Task: estimate the DFT (LDA) result for BaCa$_3$O$_4$ (space group Pm-3m) (remark: doubtful: it includes the strain energy of another functional's geometry).
Answer: enthalpy of mixing ΔH$_{mix}$ from the Fm-3m end members BaO and CaO 196.1 meV/atom